Simulation summary

Formula & Space group & Method & Remark & Energy of mixing from B5N3P2 and B5N3As2 in the Cm structure [meV/atom] \\
\hline
orthorhombic B₅N₃AsP & Amm2 & PET-OMAD-S (machine-learned potential) & doubtful: the cell and its end members may not have kept one structure & 17.43 \\